DFT results

[r²SCAN] Co3CuNi3 [P6_3/m], (0001) facet, d_slab = 10.0 Å: surface energy = 2.12 J/m2
[PBEsol] C4SiTiW2 [P3m1], (11-20) facet, d_slab = 6.4 Å (remark: doubtful: the cells may differ in a second way, such as a distortion that only some of them made, so their differences needn't come from the stated change): surface energy = 1.51 J/m2
[r²SCAN] In2Te [C2/m], (001) facet, d_slab = 12.4 Å (remark: doubtful: it includes the strain energy of another functional's geometry): surface energy = -0.09 J/m2
[PBEsol] YZnZr2 [P4mm], (110) facet, d_slab = 4.6 Å: surface energy = 1.32 J/m2
[SevenNet-l3i5 (machine-learned potential)] AsOY [Imm2], (100) facet, d_slab = 9.8 Å (remark: doubtful: the cell's symmetry or starting geometry may have kept it from a lower structure): surface energy = 0.92 J/m2
[MS-B86bl] anti-CdCl2-type CY2, (10-11) facet, d_slab = 9.1 Å (remark: doubtful: it includes the strain energy of another functional's geometry): surface energy = 1.17 J/m2
[SevenNet-l3i5 (machine-learned potential)] Ba2Zn2O2SeTe [P3m1], (11-20) surface, 6.3 Å film: surface energy = 0.38 J/m2
[PBEsol] Ge4S2SnTe3 [R3m], (11-20) facet, d_slab = 4.1 Å: surface energy = 0.25 J/m2
[vdW-DF-C09] H6Mg2Ru [Fm-3m], (111) facet, d_slab = 3.8 Å (remark: doubtful: it includes the strain energy of another functional's geometry): surface energy = 0.73 J/m2
[r²SCAN] HfZrSi2 [P4/mmm], (110) surface, 5.3 Å film: surface energy = 1.15 J/m2
[r²SCAN] AgCdCsTe2 [I-4m2], (100) facet, d_slab = 9.1 Å: surface energy = 0.29 J/m2
[r²SCAN+SOC] BaSr2Zn [P4mm], (110) facet, d_slab = 8.5 Å (remark: doubtful: it includes the strain energy of another functional's geometry): surface energy = 0.43 J/m2
[PBEsol] Au5Cu [Cmmm], (010) surface, 12.2 Å film: surface energy = 1.11 J/m2
[PET-OMat-S (machine-learned potential)] Co6Ga5Hf [Cmmm], (010) facet, d_slab = 6.1 Å: surface energy = 1.43 J/m2
[PBEsol] AsGa2In2N3 [R3m], (11-20) facet, d_slab = 5.3 Å: surface energy = 0.98 J/m2
[MACE-MPA-0 (machine-learned potential)] Al4Ca [I4/mmm], (100) facet, d_slab = 4.3 Å: surface energy = 0.85 J/m2
[r²SCAN] AlCuF6 [R-3], (11-20) facet, d_slab = 9.7 Å: surface energy = 0.97 J/m2
[PET-OMat-S (machine-learned potential)] HLiNd2O3 [Immm], (010) facet, d_slab = 5.5 Å: surface energy = 1.22 J/m2
[HSE06] Mg2Pb2S5Sn [R3m], (11-20) facet, d_slab = 7.9 Å (remark: doubtful: the cells may differ in a second way, such as a distortion that only some of them made, so their differences needn't come from the stated change): surface energy = 0.21 J/m2
[PBEsol] CSi3Sn2 [Cm], (010) facet, d_slab = 3.8 Å: surface energy = 0.84 J/m2
[HSE06] Si2U [I4_1/amd], (100) facet, d_slab = 5.8 Å (remark: doubtful: it includes the strain energy of another functional's geometry): surface energy = 1.65 J/m2
[PET-OMat-S (machine-learned potential)] NiSi [Pmmn], (001) facet, d_slab = 9.4 Å: surface energy = 1.91 J/m2
[HSE06] Al2InN3 [Imm2], (100) facet, d_slab = 9.6 Å: surface energy = 1.95 J/m2
[LDA] HfTi2C2N [I4mm], (110) surface, 8.8 Å film (remark: doubtful: it includes the strain energy of another functional's geometry): surface energy = 1.74 J/m2
[BEEF-vdW] AlRh5Ti4 [P4/mmm], (110) facet, d_slab = 4.1 Å (remark: doubtful: it includes the strain energy of another functional's geometry): surface energy = 1.90 J/m2
[MACE-MPA-0 (machine-learned potential)] Co3Rh [P6_3/mmc], (0001) facet, d_slab = 4.1 Å: surface energy = 2.00 J/m2
[PBEsol] Ba2Ca2SbBiS [I4mm], (100) surface, 13.0 Å film: surface energy = 0.65 J/m2
[PET-OMat-S (machine-learned potential)] Co2NiY3 [P4/mmm], (110) facet, d_slab = 4.7 Å: surface energy = 0.94 J/m2
[PBEsol] La6NO5 [C2/m], (010) facet, d_slab = 5.4 Å: surface energy = 1.38 J/m2
[HSE06] AlAu3Ga2 [Pmmn], (001) facet, d_slab = 15.7 Å (remark: doubtful: it includes the strain energy of another functional's geometry): surface energy = 0.80 J/m2
[PBEsol] Zr4CoAg [P4/mcc], (101) surface, 4.1 Å film: surface energy = 1.78 J/m2
[r²SCAN+rVV10] Al3Pd2RhZr3 [P-62m], (10-10) facet, d_slab = 12.4 Å (remark: doubtful: it includes the strain energy of another functional's geometry): surface energy = 2.23 J/m2